Simulation summary

strontium telluride Sr₄Te₃ (space group #12) by r²SCAN => lattice constant a 8.094 Å, lattice constant b 4.678 Å, lattice constant c 15.56 Å, density 4.198 g/cm³, mean distance to the nearest neighbour 3.335 Å, mean distance from Te to its 6 nearest neighbours 3.338 Å